We ran GGA-PBEsol on Hf at the Σ5 (001) twist grain boundary in fcc Rh (one solute atom per 0.72 nm²) (remark: the same calculation in r2SCAN missed its lab check) and found that its segregation energy from a substitutional site in bulk Rh (negative if bound) (most stable site) is -0.53 eV. We ran r²SCAN on Al at the coherent interface of Rh(111) with Ru(0001) (substituting for Rh 3.3 Å from the interface plane, one solute atom per 0.75 nm², matched at 1:1 surface cells, rotated by 0°, Ru strained by -0.6% and -0.6%) (remark: not checked against measurements; an idealized interface, with no sites tried inside the Ru) and found that its segregation energy from a substitutional site in bulk Rh (negative if bound) is 0.05 eV. When germanium at the coincidence-lattice interface of rhodium (111) with the aluminum-terminated (0001) face of α-phase Al2O3 (1 solute per 0.75 nm², 3:1 surface unit cell match, twist angle 30°, Al2O3 strain -2.2% and -2.2%) is calculated with r²SCAN (remark: not checked against measurements; an idealized interface, with no sites tried inside the Al2O3; the cell's two interfaces act on each other across the thin layer; the host has moments that may be an artifact), the segregation energy from a substitutional site in bulk Rh (negative if bound) (most stable site) is -0.35 eV. When magnesium at the coincidence-lattice interface of rhodium (111) with the tantalum-terminated (0001) face of WC-type TaN (1 solute per 1.00 nm², 16:13 surface unit cell match, twist angle 13.9°, TaN strain 1.5% and 1.5%) is calculated with RPBE (remark: not checked against measurements; an idealized interface, with no sites tried inside the TaN), the segregation energy from a substitutional site in bulk Rh (negative if bound) (most stable site) is -0.16 eV.